{"formula": "BPd3Y", "sg": "Pm-3m", "xc": "DFT (r2SCAN)", "magnetization M [μ_B/atom]": 0.00}
{"formula": "KMgNaTe2", "sg": "P-1", "xc": "DFT (PBE)", "magnetization M [μ_B/atom]": 0.00}